DFT results

Within MACE-MPA-0 (machine-learned potential), Hg6S5Se (P3m1) is found to have a heat of formation of -0.15 eV/atom.
tetragonal Ti2Nb2VN5 (I4mm) was studied in BLYP, where its heat of formation equals -1.44 eV/atom.
Within r2SCAN+rVV10, BiIr2NbS8 (Pmn21) (remark: doubtful: it includes the strain energy of another functional's geometry) is found to have a heat of formation of -0.64 eV/atom.
rhombohedral BiInGa2O6 (R-3) (ordered, space group R-3, 100% unlike pairs) was studied in PBE+D3, where its heat of formation equals -1.56 eV/atom.
Within PET-OMat-S (machine-learned potential), AgAuTcCl6 (R3) (remark: doubtful: it includes the strain energy of another functional's geometry) is found to have a heat of formation of -0.66 eV/atom.
monoclinic CoCu3Al8 (C2) was studied in MACE-MPA-0 (machine-learned potential), where its heat of formation equals -0.24 eV/atom.
ScNbO4 (P21/c) was studied in vdW-DF (remark: doubtful: it includes the strain energy of another functional's geometry), where its heat of formation equals -3.16 eV/atom.
Within r2SCAN, trigonal NiZnInSn (P3m1) (remark: doubtful: it includes the strain energy of another functional's geometry) is found to have a heat of formation of -0.11 eV/atom.
orthorhombic HgZn2Se3 (Immm) was studied in PBE+D3, where its heat of formation equals -0.32 eV/atom.
In4SbAs2P (P-42m) was studied in PET-OMat-S (machine-learned potential), where its heat of formation equals -0.18 eV/atom.
Within SCAN, IrIn6Ge2O8 (Fm-3m) (remark: doubtful: it includes the strain energy of another functional's geometry) is found to have a heat of formation of -1.45 eV/atom.
Within TPSS, AlTaTe4 (P-6m2) (remark: doubtful: it includes the strain energy of another functional's geometry) is found to have a heat of formation of -0.18 eV/atom.
rhombohedral Zn6Se5Te (R3) was studied in PET-OMAD-S (machine-learned potential), where its heat of formation equals -0.61 eV/atom.
Within PBE, orthorhombic MgZnSe2 (Pmc2_1) is found to have a heat of formation of -0.97 eV/atom.
cubic SnPb3 (Fm-3m) was studied in PBE, where its heat of formation equals 0.04 eV/atom.
elpasolite Cs2LiLaI6 was studied in PBE, where its heat of formation equals -1.61 eV/atom.